Computed values

Q: What does GGA-PBEsol give for a (100)-oriented surface of PtCo2 (C2/m) (7.7 Å thick)?
A: The theoretical Eg is 0.00 eV.

Q: What does HSE give for a nickel atom occupying a palladium lattice site (NiPd) (next to 2 Pd, 6 Ru and 4 Ta) in Pd3Ru3Ta2 (Pmmm) (1 out of 12)?
A: The substitution energy E_sub is 0.37 eV.

Q: What does r²SCAN give for a fluorine atom occupying a chlorine lattice site (FCl) in Cu2Te2O5Cl2 (P-4) (1 out of 8) (remark: not the ground state)?
A: The cell parameter a is 7.666 Å, the unit-cell parameter c is 6.298 Å, the mean distance between the dopant and the closest atom is 1.854 Å and the per-atom volume change ΔV/V0 is -1.085 %.

Task: estimate the GGA-PBEsol result for a thin film exposing the (10-10) face of Ga4MgSr (~12 Å thick, indexed on the ordered crystal's axes, outermost Ga replaced by Al).
Answer: average nearest-neighbor distance ⟨dNN⟩ 2.794 Å, distance between the outermost atomic planes 10.46 Å and nearest-neighbor distance between a substituted site and the rest of the film 2.609 Å